Computed values

Task: estimate the DFT (r2SCAN) result for MoSi2 [I4/mmm, No. 139] (C11b crystal, stretched equibiaxially in the (110) plane, thickness unconstrained).
Answer: biaxial modulus in the linear elastic regime 572 GPa

Q: What does DFT (r2SCAN) give for GaN [P63mc, No. 186] (wurtzite phase, (10-10) biaxial tension, equal in-plane strains, zero stress normal to the plane)?
A: The biaxial modulus in the linear elastic regime is 401 GPa.